Simulation summary

Formula, Symmetry, Case, Theory, Remark, Result
one Mo atom on free-standing graphene with a divacancy whose 4 rim atoms each carry one H, -, -, r²SCAN+rVV10, this method missed its lab check; a lower state that displaces an atom of the sheet isn't counted, "binding energy at the global-minimum site with respect to the free atom, positive if bound 1.69 eV; energy change on moving one Mo atom from the bulk to its most stable site 4.30 eV; energy of the lowest-energy site referenced to the adatom on the pristine sheet -1.39 eV"
Mo(CO)₄(a) → Mo(CO)₃(a) + CO(a) on the molybdenum (111) surface, -, -, optB88-vdW//rev-vdW-DF2, the same calculation in rev-vdW-DF2 missed its lab check, "forward barrier Ea,fwd, referenced to the adsorbed reactant 0.05 eV"
underdense amorphous InGaZnO₄ of density 5.24 g/cm³, -, "O atom (bonded to 1 In, 2 Ga and 1 Zn at 1.87 to 2.42 Å), quenched structure 2, no defects", HSE06 on r²SCAN geometries, such values missed their lab check; a learned potential made the glass, ¹⁷O C_Q 3.20 MHz
HCHO adsorbed on the clean W(110) surface, -, "molecular adsorbate, areal density 0.88 nm⁻²", RPBE, the same calculation in r2SCAN+rVV10 missed its lab check, "adsorption energy, negative when adsorption is favourable -1.71 eV"
gaseous SbO, -, name: antimony monoxide, binary-encounter-Bethe (BEB) theory on Hartree-Fock orbitals with an ωB97M-V threshold, not checked against measurements, Maxwellian EII rate coefficient at kT_e = 2 eV 4.2e-16 m³/s; Maxwellian EII rate coefficient at kT_e = 3 eV 2.5e-15 m³/s; Maxwellian EII rate coefficient at kT_e = 5 eV 1.2e-14 m³/s; Maxwellian EII rate coefficient at kT_e = 10 eV 4.9e-14 m³/s
"MoO₃(010) (α phase, bare surface)", -, "ligand transfer O* + PCl3 → O-PCl2* + Cl*, which hands Cl to a top Mo atom (originally bonded to 6 O), 1.29 nm² surface cell", rev-vdW-DF2//r²SCAN+rVV10, not checked against measurements; an electron probably moves on adsorption; its electronic state is in doubt; the adsorbed molecule has all but reacted; the slab may be too thin; the surface has already gained unpaired spins, energy of adsorption before the reaction step (negative if bound) -1.03 eV
(0001)-oriented α-quartz (SiO₂) with 9.7 × 10¹⁴ geminal surface hydroxyls per cm², -, "etch step (*O)2Si(OH)2 + H2O(g) → (*O)Si(OH)3 + *OH (H2O breaking the Si-O back bond, with a neighbouring group of the surface as the proton's relay), 1.44 nm² surface cell", r²SCAN+rVV10, -, zero-point contribution to the activation barrier measured from the adsorbed reactant -0.09 eV; ZPE correction to the transition-state energy relative to the separated reactants 0.00 eV; zero-point contribution to the adsorption energy of the reactant 0.09 eV; ΔZPE_rxn (separated reactants → product) 0.07 eV
diamond cubic Si, "Fd3̄m, No. 227", "Crᵢ–Al_Si pair, charge 0, spin 5/2, about C3v symmetry, nucleus: Cr with 9 Si at 2.50 to 2.77 Å and 1 Al at 2.51 Å, part of the defect and with the most spin", DFT-HSE06, not checked against measurements, chromium-53 nuclear quadrupole coupling constant (NQCC) 1.80 MHz; quadrupolar asymmetry parameter ηQ 0.00
Zn₂Ca, "Imma, No. 74", r2SCAN-optimized geometry with lattice parameters a < b < c, DFT-r2SCAN, -, "product of bulk resistivity and electron mean free path for current along a, with constant mean free path 14.0 ×10⁻¹⁶ Ω m²; ρ₀λ product along b (constant mean free path approximation) 16.9 ×10⁻¹⁶ Ω m²; ρλ along the c axis at constant λ 14.8 ×10⁻¹⁶ Ω m²; constant-mean-free-path ρλ (harmonic mean over the three principal axes) 15.1 ×10⁻¹⁶ Ω m²"
amorphous In-Ga oxide (In:Ga = 3:1), -, "Ga atom (bonded to 5 O at 1.92 to 2.04 Å), defect-free, quenched sample 1", LAK on r²SCAN geometries, such values missed their lab check; a learned potential made the glass, ⁷¹Ga quadrupolar coupling constant C_Q 16.0 MHz
two-atom system of uncharged Li and Sb in free space, -, in the lowest electronic state located, scalar-relativistic r²SCAN, -, energy of the second-lowest electron configuration found relative to the lowest at r = 2.2 Å 0.42 eV
NiAs-type SnIr, "P6₃/mmc, No. 194", r2SCAN-relaxed structure, DFT-r2SCAN, -, average Fermi velocity 9.47 ×10⁵ m/s